First-principles data

According to r2SCAN+U, NiAlF6 (space group P-1) has a theoretical energy band gap of 1.22 eV. At the r2SCAN meta-GGA level, ordered SrCd0.5Zn1.5 (space group Imm2) shows a magnetization M of 0.00 μB per atom.